Na diffusion via vacancies in ZrC (zirconium carbide) (Fm-3m) (Zr sublattice, paired with V_Zr, rich limits at the elemental references or the onset of spontaneous vacancy formation, other compounds not considered) was studied in RPBE on r2SCAN geometries (remark: the same calculation in r2SCAN missed its lab check; diffusion in real samples may be far faster), where its E_a for diffusion, equilibrium c_v, Zr-rich equals 8.91 eV and its E_a for diffusion, equilibrium c_v, C-rich equals 8.03 eV. Within optB86b-vdW on r2SCAN geometries, Ga diffusion via vacancies in HfC (hafnium carbide) (Fm-3m) (Hf sublattice, paired with V_Hf, rich limits at the elemental references or the onset of spontaneous vacancy formation, other compounds not considered) (remark: the same calculation in r2SCAN missed its lab check; a lower resting form isn't counted; a lower path may be missing; diffusion in real samples may be far faster) is found to have an E_a for diffusion, equilibrium c_v, Hf-rich of 11.21 eV and an E_a for diffusion, equilibrium c_v, C-rich of 9.79 eV. Sn diffusion via vacancies in Ta2C (tantalum hemicarbide) (P-3m1) (Ta sublattice, paired with V_Ta, rich limits at the elemental references or the onset of spontaneous vacancy formation, other compounds not considered) was studied in DFT-r2SCAN (remark: this method missed its lab check; diffusion in real samples may be far faster), where its E_a for diffusion, equilibrium c_v, Ta-rich equals 8.53 eV and its E_a for diffusion, equilibrium c_v, C-rich equals 7.43 eV. Within PBEsol on r2SCAN geometries, Sc migration by the vacancy mechanism in Ru2Al3 (I4/mmm) (on Ru's site, paired with a vacancy of Ru, rich limits set by the pure elements or spontaneous vacancies, ignoring other compounds) (remark: the same calculation in r2SCAN missed its lab check; a structure wasn't relaxed in its final electronic state; an upper bound; diffusion in real samples may be far faster) is found to have an E_a for diffusion, equilibrium c_v, Ru-rich of 5.14 eV and an E_a for diffusion, equilibrium c_v, Al-rich of 3.47 eV. Within optB86b-vdW on r2SCAN geometries, Ca diffusion via vacancies in RuSi (ruthenium monosilicide) (Pm-3m) (Si sublattice, paired with V_Si, rich limits at the elemental references or the onset of spontaneous vacancy formation, other compounds not considered) (remark: the same calculation in r2SCAN missed its lab check; may not be converged with the cell's size; diffusion in real samples may be far faster) is found to have an E_a for diffusion, equilibrium c_v, Ru-rich of 2.47 eV and an E_a for diffusion, equilibrium c_v, Si-rich of 3.07 eV. Within RPBE on r2SCAN geometries, Ga diffusion via vacancies in ScAl (Pm-3m) (Ga_Sc + V_Sc start, lowest-energy pair with Ga on the Al site, rich limits from the elemental phases or spontaneous vacancy formation, competing phases ignored) (remark: the same calculation in r2SCAN missed its lab check; the whole cell distorts, so it may depend on the cell's size; an upper bound; diffusion in real samples may be far faster) is found to have an E_a for diffusion, equilibrium c_v, Sc-rich of 1.88 eV and an E_a for diffusion, equilibrium c_v, Al-rich of 1.02 eV. Within DFT-r2SCAN, Ge diffusion via vacancies in Ni2Si (dinickel silicide) (Pnma) (at a Ni lattice site with a paired Ni vacancy, cell axes ordered b < a < c, rich limits bounded by the pure elements or by spontaneously forming vacancies, no competing compounds included) (remark: this method missed its lab check; diffusion in real samples may be far faster) is found to have an E_a for diffusion, equilibrium c_v, Ni-rich of 2.00 eV and an E_a for diffusion, equilibrium c_v, Si-rich of 1.21 eV. Y diffusion via vacancies in RuTi (Pm-3m) (Y_Ru + V_Ru start, lowest-energy pair with Y on the Ti site, rich limits from the elemental phases or spontaneous vacancy formation, competing phases ignored) was studied in PBEsol on r2SCAN geometries (remark: the same calculation in r2SCAN missed its lab check; a structure wasn't relaxed in its final electronic state; may not be converged with the cell's size; an upper bound; diffusion in real samples may be far faster), where its E_a for diffusion, equilibrium c_v, Ru-rich equals 6.15 eV and its E_a for diffusion, equilibrium c_v, Ti-rich equals 4.64 eV. Within PBEsol on r2SCAN geometries, Nb migration by the vacancy mechanism in AuAl2 (Fm-3m) (on Al's site, paired with a vacancy of Al, rich limits set by the pure elements or spontaneous vacancies, ignoring other compounds) (remark: the same calculation in r2SCAN missed its lab check; diffusion in real samples may be far faster) is found to have an E_a for diffusion, equilibrium c_v, Au-rich of 2.18 eV and an E_a for diffusion, equilibrium c_v, Al-rich of 2.86 eV. Within DFT-r2SCAN, Ni diffusion via vacancies in MoP (molybdenum phosphide) (P-6m2) (Mo sublattice, paired with V_Mo, rich limits at the elemental references or the onset of spontaneous vacancy formation, other compounds not considered) (remark: this method missed its lab check; diffusion in real samples may be far faster) is found to have an E_a for diffusion, equilibrium c_v, Mo-rich of 5.94 eV and an E_a for diffusion, equilibrium c_v, P-rich of 4.53 eV. Within optB86b-vdW on r2SCAN geometries, Co migration by the vacancy mechanism in HfB2 (P6/mmm) (on Hf's site, paired with a vacancy of Hf, rich limits set by the pure elements or spontaneous vacancies, ignoring other compounds) (remark: the same calculation in r2SCAN missed its lab check; may not be converged with the cell's size; an upper bound; diffusion in real samples may be far faster) is found to have an E_a for diffusion, equilibrium c_v, Hf-rich of 9.33 eV and an E_a for diffusion, equilibrium c_v, B-rich of 6.21 eV. Within RPBE on r2SCAN geometries, Sn diffusion via vacancies in Ni2Al3 (P-3m1) (Sn_Ni + V_Ni start, lowest-energy pair with Sn on the Al site, rich limits from the elemental phases or spontaneous vacancy formation, competing phases ignored) (remark: the same calculation in r2SCAN missed its lab check; an upper bound; diffusion in real samples may be far faster) is found to have an E_a for diffusion, equilibrium c_v, Ni-rich of 3.12 eV and an E_a for diffusion, equilibrium c_v, Al-rich of 1.63 eV. Bi migration by the vacancy mechanism in Re (P63/mmc) (on Re's site, paired with a vacancy of Re) was studied in PBEsol on r2SCAN geometries (remark: the same calculation in r2SCAN missed its lab check on differences between solutes), where its Q with thermal equilibrium vacancies equals 4.75 eV and its diffusion activation energy at constant vacancy concentration equals 1.26 eV. Within RPBE on r2SCAN geometries, Rh diffusion via vacancies in TaN (tantalum nitride) (P-6m2) (N sublattice, paired with V_N, rich limits at the elemental references or the onset of spontaneous vacancy formation, other compounds not considered) (remark: the same calculation in r2SCAN missed its lab check; diffusion in real samples may be far faster) is found to have an E_a for diffusion, equilibrium c_v, Ta-rich of 4.95 eV and an E_a for diffusion, equilibrium c_v, N-rich of 6.84 eV. Within optB86b-vdW on r2SCAN geometries, Ge diffusion via vacancies in WC (tungsten carbide) (P-6m2) (C sublattice, paired with V_C, rich limits at the elemental references or the onset of spontaneous vacancy formation, other compounds not considered) (remark: the same calculation in r2SCAN missed its lab check; diffusion in real samples may be far faster) is found to have an E_a for diffusion, equilibrium c_v, W-rich of 5.50 eV and an E_a for diffusion, equilibrium c_v, C-rich of 5.99 eV. La diffusion via vacancies in Mo3Si (trimolybdenum silicide) (Pm-3n) (Mo sublattice, paired with V_Mo, rich limits at the elemental references or the onset of spontaneous vacancy formation, other compounds not considered) was studied in PBEsol on r2SCAN geometries (remark: the same calculation in r2SCAN missed its lab check; diffusion in real samples may be far faster), where its E_a for diffusion, equilibrium c_v, Mo-rich equals 4.23 eV and its E_a for diffusion, equilibrium c_v, Si-rich equals 3.73 eV. Within PBEsol on r2SCAN geometries, Re migration by the vacancy mechanism in MoN (Pnma) (on Mo's site, paired with a vacancy of Mo, axes b < c < a, rich limits set by the pure elements or spontaneous vacancies, ignoring other compounds) (remark: the same calculation in r2SCAN missed its lab check; the perfect host can distort, which makes this less sure; diffusion in real samples may be far faster) is found to have an E_a for diffusion, equilibrium c_v, Mo-rich of 3.95 eV and an E_a for diffusion, equilibrium c_v, N-rich of 2.88 eV. Within DFT-r2SCAN, Os migration by the vacancy mechanism in Ti2AlN (P63/mmc) (on Al's site, paired with a vacancy of Al) (remark: this method missed its lab check; diffusion in real samples may be far faster) is found to have an equilibrium-vacancy diffusion activation energy with μ_Al set to bulk Al of 4.33 eV. Zr diffusion via vacancies in Nb4N3 (I4/mmm) (Nb sublattice, paired with V_Nb, rich limits at the elemental references or the onset of spontaneous vacancy formation, other compounds not considered) was studied in PBEsol on r2SCAN geometries (remark: the same calculation in r2SCAN missed its lab check; diffusion in real samples may be far faster), where its E_a for diffusion, equilibrium c_v, Nb-rich equals 6.03 eV and its E_a for diffusion, equilibrium c_v, N-rich equals 3.99 eV. Vanadium diffusion via vacancies in OsAl (Pm-3m) (initial V substitution on the Os sublattice with an Os vacancy, most stable pair places V on an Al site, chemical-potential bounds set by the pure elements or zero vacancy formation energy, no other compounds considered) was studied in DFT-r2SCAN (remark: this method missed its lab check; an upper bound; diffusion in real samples may be far faster), where its E_a for diffusion, equilibrium c_v, Os-rich equals 3.69 eV and its E_a for diffusion, equilibrium c_v, Al-rich equals 2.80 eV. Ta diffusion via vacancies in V2N (divanadium nitride) (P-31m) (substitutional on the V site, paired with a V vacancy, chemical potentials limited by the elemental phases or spontaneous vacancy formation, competing compounds neglected) was studied in DFT-r2SCAN (remark: this method missed its lab check; diffusion in real samples may be far faster), where its E_a for diffusion, equilibrium c_v, V-rich equals 5.33 eV and its E_a for diffusion, equilibrium c_v, N-rich equals 3.68 eV. Au diffusion via vacancies in NbC (niobium carbide) (Fm-3m) (Nb sublattice, paired with V_Nb, rich limits at the elemental references or the onset of spontaneous vacancy formation, other compounds not considered) was studied in DFT-r2SCAN (remark: this method missed its lab check; an upper bound; diffusion in real samples may be far faster), where its E_a for diffusion, equilibrium c_v, Nb-rich equals 5.39 eV and its E_a for diffusion, equilibrium c_v, C-rich equals 5.33 eV. Within DFT-r2SCAN, K diffusion via vacancies in Ti3SiC2 (titanium silicon carbide) (P6_3/mmc) (substitutional on the Si site, paired with V_Si) (remark: this method missed its lab check; diffusion in real samples may be far faster) is found to have an equilibrium-vacancy diffusion activation energy with μ_Si set to bulk Si of 2.96 eV. W diffusion via vacancies in NbSi2 (niobium disilicide) (P6_222) (Nb sublattice, paired with V_Nb, rich limits at the elemental references or the onset of spontaneous vacancy formation, other compounds not considered) was studied in PBEsol on r2SCAN geometries (remark: the same calculation in r2SCAN missed its lab check; diffusion in real samples may be far faster), where its E_a for diffusion, equilibrium c_v, Nb-rich equals 9.06 eV and its E_a for diffusion, equilibrium c_v, Si-rich equals 7.08 eV.